Calculated properties

DFT-r2SCAN gives In substituting for Sn (site 1 of 3) in Sn3Ge11Si2 (P3m1) (1 in 9) (remark: doubtful: the k-mesh, or the interpolation on it, may be too coarse) a mean distance between the dopant and its 4 nearest neighbours of 2.575 angstrom.
DFT-r2SCAN predicts that Sc substituting for Cu in chalcopyrite CuInTe2 (1 in 8) has a mean distance between the dopant and its 4 nearest neighbours of 2.795 angstrom and a change in cell volume per atom of 3.505 %.